DFT results

At the PBE+D3(BJ) level, As substituting for Se (next to 3 Hf) in HfTiSe2Te2 (P3m1) (12.5% As) shows a length of lattice vector a of 3.678 Å, a c-axis lattice parameter of 12.51 Å, an average distance from the impurity site to the 3 nearest atoms of 2.617 Å and a change in cell volume per atom of -1.053 %.